Computed values

orthorhombic intermetallic Pd6NiAl2 [Fmmm, No. 69]
functional: PET-OMat-S (machine-learned potential)
remark: without LO-TO splitting
highest Γ-point phonon frequency: 307 cm⁻¹

CdHg3S2Te2 [R3m]
functional: PBEsol
remark: without LO-TO splitting
highest Γ-point phonon frequency: 264 cm⁻¹

Ga3Al2P3Sb2 [Imm2]
functional: SevenNet-0 (machine-learned potential)
remark: without LO-TO splitting
highest Γ-point phonon frequency: 399 cm⁻¹

HfTi4N4 [I4/m]
functional: SevenNet-0 (machine-learned potential)
remark: without LO-TO splitting
highest Γ-point phonon frequency: 513 cm⁻¹